Computed values

Q: What does optB88-vdW//rev-vdW-DF2 give for CH3C(CH2)NCHCH adsorbed on Ni/Si-terminated NiSi(010) (axes b < a < c) (remark: the same calculation in rev-vdW-DF2 missed its lab check)?
A: The formation energy relative to CH4(g), NH3(g) and H2(g) is 3.71 eV.

Q: What does optB88-vdW//rev-vdW-DF2 give for SiH3 adsorbed on Ir(211) precovered with 12.8 F per nm² (1.09 nm² cell) (remark: the same calculation in rev-vdW-DF2 missed its lab check on clean surfaces; the layer rearranges into a higher form than its reference, and a lower one may exist; a pose with a barely broken bond is lower; an adsorbed state may be short-lived)?
A: The formation energy ΔE_f with respect to gaseous SiH4 and H2 is -0.96 eV.

Q: What does r2SCAN give for O interstitial near SiO2 on polar-face 4H-SiC (5.0 Å into the amorphous SiO2 from interface 2, the C face, (000-1), of 4H-SiC against SiO2, bonded to 2 Si at charge 0, bonded to 2 Si at charge -2, Fermi level at the VBM of 4H-SiC, against O2 molecules) (remark: one site in one model; includes a wider rearrangement of the stack; the defect moves or rebonds away from this site; not converged with the cell's size; its depth differs with its charge; not checked against measurements)?
A: The formation energy, charge state -2 is 4.41 eV.

Task: estimate the optB88-vdW//rev-vdW-DF2 result for CFCCHC(CF2)O adsorbed on Al/Cu-terminated θ-CuAl2(101) (remark: the same calculation in rev-vdW-DF2 missed its lab check; the surface itself rearranges).
Answer: formation energy referenced to gas-phase H2O, CH4, HF and H2 8.02 eV

Task: estimate the optB88-vdW//rev-vdW-DF2 result for cyclo[CCCHCHCHCH] adsorbed on Ru/Si-terminated CsCl-type RuSi(110) precovered with 12.3 Si per nm² (0.97 nm² cell) (remark: the same calculation in rev-vdW-DF2 missed its lab check on clean surfaces).
Answer: formation energy ΔE_f with respect to gaseous CH4 and H2 6.04 eV and adsorption energy penalty vs. the clean surface (positive = weaker binding) -0.87 eV

Task: estimate the RPBE//rev-vdW-DF2 result for additional O adatom on Rh(211) already carrying 5.6 O atoms/nm² (supercell area of 1.78 nm²) (remark: the same calculation in rev-vdW-DF2 missed its lab check on clean surfaces; the layer rearranges into a higher form than its reference, and a lower one may exist).
Answer: formation energy ΔE_f with respect to gaseous H2O and H2 1.25 eV

Task: estimate the optB88-vdW//rev-vdW-DF2 result for atomic H adsorbed on Al/Ni-terminated NiAl(110) precovered with 3.0 (EtCp) per nm² (1.64 nm² cell) (remark: the same calculation in rev-vdW-DF2 missed its lab check on clean surfaces).
Answer: formation energy relative to H2(g) -0.29 eV

Q: What does rev-vdW-DF2 give for CH3O adsorbed on Ru(0001) precovered with 2.5 acac per nm² (1.59 nm² cell, acac: acetylacetonate) (remark: this method missed its lab check on clean surfaces)?
A: The formation energy relative to CH4(g), H2O(g) and H2(g) is 0.51 eV.

Q: What does RPBE//rev-vdW-DF2 give for CH3CH(CH3)N adsorbed on Al/Cu-terminated η2-CuAl(001) (axes b < c < a) (remark: the same calculation in rev-vdW-DF2 missed its lab check)?
A: The formation energy relative to CH4(g), NH3(g) and H2(g) is 2.89 eV.

Q: What does rev-vdW-DF2 give for atomic O adsorbed on Al-terminated D023-ZrAl3(110) (remark: this method missed its lab check)?
A: The formation energy ΔE_f with respect to gaseous H2O and H2 is -1.87 eV.

Task: estimate the HISS result for interstitial H near the interface of Al2O3 on cation-terminated In0.5Ga0.5As(001) (0.6 Å into the amorphous Al2O3 from interface 1, the upper cation-terminated (001) face of In0.5Ga0.5As against Al2O3, bonded to 1 O at charge +1, bonded to 1 O at charge -1, Fermi level at the VBM of In0.5Ga0.5As, against H2 molecules) (remark: one site in one model; not checked against measurements).
Answer: formation energy, charge state +1 -0.84 eV